| crystal | space group | system | method | result |
|---|---|---|---|---|
| RbBeI3 | C2/m | (001) surface, 6.0 Å film | HISS | calculated Eg (direct) 5.460 eV |
| orthorhombic Mo7WCr | No. 42 | - | DFT (r2SCAN) | mean nearest-neighbour (NN) distance of tungsten for a coordination number of 8 2.707 Å |
| AgZn2BO4 | I-42m | (100) surface, 4.7 Å film | hybrid DFT (HSE06) | E_vac − E_VBM 7.17 eV |
| Ti2TaIr | - | (110) film, about 9 Å thick | DFT (LDA) | work function Φ 4.45 eV |
| Fr2KYBr6 | Fm-3m | - | hybrid DFT (HSE06) | calculated Eg (direct) 5.283 eV |
| hexagonal Zr3Ir2PdAl3 | No. 189 | - | DFT (LDA) | cell volume per atom 16.7 Å³ per atom |
| monoclinic FrVTe2 | No. 15 | - | B1WC | largest single-site spin moment (m_max) 2.068 μB |
| SrMg2O3 | Immm | (010) surface, 4.1 Å film | hybrid DFT (HSE06) | specific surface energy 0.91 J m-2 |